Calculated properties

crystal	symmetry	functional	plasma energy ħω_p [eV]	rms Fermi velocity ⟨v_F²⟩^(1/2) [×10⁵ m/s]	ρ_0 × λ [×10⁻¹⁶ Ω m²]	ω_p,min [eV]	maximum plasma frequency [eV]	ρ_0λ along the best axis [×10⁻¹⁶ Ω m²]
Mg₃NiIn	C2/m	DFT-r2SCAN	4.84	7.58	16.7	4.32	5.40	13.9
Zr₂NiPdCu₂Al₂	P4̄m2	DFT-r2SCAN	3.50	4.39	18.4	3.44	3.52	18.1